Computed values

According to r²SCAN+rVV10, Ba₃S₄Se₃V₂ (P6₃, #173) has a heat of formation of -1.8 eV atom⁻¹.
At the r²SCAN level, BaMg4Ge3 (P4/mmm) shows a heat of formation of -0.5 eV atom⁻¹.
According to r²SCAN, YZr2F11 (Ibam) has a heat of formation of -4.2 eV atom⁻¹.
According to r²SCAN, AsCu₂O₇P (Cm, #8) has a heat of formation of -1.5 eV atom⁻¹.
At the r²SCAN+rVV10 level, C₉H₁₄O₃ (P-1, #2) shows a heat of formation of -0.3 eV atom⁻¹.
According to r²SCAN, CoSb₃Sm (Pbcm, #57) has a heat of formation of -0.6 eV atom⁻¹.
According to r²SCAN, Co₃Ga₂Mg (P4/mmm, #123) has a heat of formation of -0.1 eV atom⁻¹.
According to r²SCAN, Mn₅SiTi₆ (Pmmn, #59) has a heat of formation of -0.2 eV atom⁻¹.
At the r²SCAN level, Ni2Pt3Ag (P4/mmm) shows a heat of formation of -0.1 eV atom⁻¹.
At the r²SCAN level, CaN2 (C2/c) shows a heat of formation of -0.6 eV atom⁻¹.
At the r²SCAN level, InNi₂Sr (R3m, #160) shows a heat of formation of -0.1 eV atom⁻¹.
According to r²SCAN+U, CaFeIO₂ (C2/m, #12) has a heat of formation of -2.1 eV atom⁻¹.